Q: What does binary-encounter-Bethe (BEB) theory on G0W0 levels//ωB97X-D3(BJ) give for gaseous GeH3Me (name: methylgermane) (remark: this method missed its lab check)?
A: The maximum total electron ionization cross section σ_max is 8.04 Å².

Q: What does r2SCAN+rVV10//rev-vdW-DF2 give for the reaction Si2H6* → 2 SiH3* on Ni/Si-terminated NiSi(111) precovered with 1.9 dmap per nm² (1.54 nm² cell, dmap: 1-dimethylamino-2-propoxide) (remark: the same calculation in rev-vdW-DF2 missed its lab check on clean surfaces' barriers; the layer has a lower arrangement that the search missed)?
A: The transition-state energy relative to the separately adsorbed products is 2.05 eV and the transition-state level on the energy profile, with the gas-phase reactant as zero is -0.15 eV.

Q: What does PBEsol on HSE06 geometries give for a Ti(Si)-P(C) pair in 4H-carborundum (4H polytype, charge 0, spin 1/2, on the quasi-cubic site of C and the quasi-cubic site of Si, about Cs symmetry, nucleus: Si with 4 C at 1.84 to 1.94 Å, 2.69 Å from the atom with the most spin, mean of 2 alike) (remark: not fully relaxed)?
A: The ∫(ρ↑ − ρ↓) dV over the atom's Voronoi cell is 0.029 electrons.

Q: What does DFT (r2SCAN) give for interstitial O next to interstitial O in hexagonal La2O3 in P-3m1 (charge -2, at a 6-fold site of O, C1 symmetry, atom: the defect's O nearest to O, with 1 O and 4 La as neighbours)?
A: The largest wavenumber from the one-atom partial Hessian (rest of the lattice frozen) is 674 1/cm, the single-atom vibrational frequency along the axis of intermediate stiffness with all other atoms frozen is 345 1/cm and the lowest principal Einstein frequency of the atom with the rest of the lattice held fixed is 293 1/cm.